optB88-vdW gives RuAlCl6 (space group R-3m, rhombohedral) (under uniaxial strain of +2% in the [0001] direction) (remark: not the ground state) a net magnetic moment μ of 0.00 Bohr magnetons per atom.

MACE-MPA-0 (machine-learned potential) predicts that Sc4Co (space group I4/m, tetragonal) (+1% (100) biaxial strain) has a mean atomic volume of 21.1 Å3/atom.